{"formula": "tetragonal Cu3CrSe4", "sg": "I-42m", "xc": "DFT-r2SCAN", "energy of formation [eV/atom]": -0.3}
{"formula": "tetragonal Cu2NiBS4", "sg": "I-4", "xc": "DFT-r2SCAN", "energy of formation [eV/atom]": -0.4}
{"formula": "tetragonal TiMn2Co5", "sg": "I4/mmm", "xc": "DFT-r2SCAN", "energy of formation [eV/atom]": -0.2}
{"formula": "trigonal BaPdPuO6", "sg": "P-31c", "xc": "DFT-r2SCAN", "energy of formation [eV/atom]": -2.1}
{"formula": "orthorhombic CaNiGe2", "sg": "Immm", "xc": "DFT-r2SCAN", "energy of formation [eV/atom]": -0.5}
{"formula": "tetragonal CaGa2Al2", "sg": "P4/nmm", "xc": "DFT-r2SCAN", "energy of formation [eV/atom]": -0.4}
{"formula": "hexagonal Sr2NiCu", "sg": "P6_3/mmc", "xc": "r²SCAN+rVV10", "energy of formation [eV/atom]": 0.0}
{"formula": "cubic SrCaHgPb", "sg": "F-43m", "xc": "DFT-r2SCAN", "energy of formation [eV/atom]": -0.7}
{"formula": "Pt12In3Al", "sg": "P4/mmm", "xc": "DFT-r2SCAN", "energy of formation [eV/atom]": -0.5}
{"formula": "monoclinic Sr2Ru2Ga2C", "sg": "C2/m", "xc": "DFT-r2SCAN", "energy of formation [eV/atom]": -0.4}
{"formula": "tetragonal Sr2AgGa7", "sg": "P-4m2", "xc": "DFT-r2SCAN", "energy of formation [eV/atom]": -0.5}
{"formula": "cubic ZrNiIrAl", "sg": "F-43m", "xc": "DFT-r2SCAN", "energy of formation [eV/atom]": -0.8}
{"formula": "orthorhombic BaMgGa2", "sg": "Pnma", "xc": "DFT-r2SCAN", "energy of formation [eV/atom]": -0.4}
{"formula": "monoclinic TlMoOI4", "sg": "C2", "xc": "r²SCAN+U+rVV10", "energy of formation [eV/atom]": -0.7}
{"formula": "tetragonal Sr4Sn2N", "sg": "I4_1/amd", "xc": "DFT-r2SCAN", "energy of formation [eV/atom]": -0.7}
{"formula": "orthorhombic Hf5In", "sg": "Cmmm", "xc": "DFT-r2SCAN", "energy of formation [eV/atom]": -0.1}
{"formula": "orthorhombic gadolinium oxycarbonate", "sg": "Cmcm", "xc": "DFT-r2SCAN", "energy of formation [eV/atom]": -3.0}
{"formula": "monoclinic Nb2Pd4Pt", "sg": "C2/m", "xc": "DFT-r2SCAN", "energy of formation [eV/atom]": -0.5}
{"formula": "orthorhombic Ti3Ru4Ga", "sg": "Pmmm", "xc": "DFT-r2SCAN", "energy of formation [eV/atom]": -0.8}
{"formula": "rhombohedral Rb3Mn2I8", "sg": "R-3m", "xc": "r²SCAN+U+rVV10", "energy of formation [eV/atom]": -1.1}
{"formula": "Al2Am6SiS14", "sg": "P3", "xc": "DFT-r2SCAN", "energy of formation [eV/atom]": -1.7}
{"formula": "CsBiHgCl6", "sg": "P312", "xc": "r²SCAN+rVV10", "energy of formation [eV/atom]": -1.3}
{"formula": "ZrNi4B4", "sg": "P42/nmc", "xc": "DFT-r2SCAN", "energy of formation [eV/atom]": -0.5}
{"formula": "tetragonal NbW2Mo5", "sg": "I4/mmm", "xc": "DFT-r2SCAN", "energy of formation [eV/atom]": -0.1}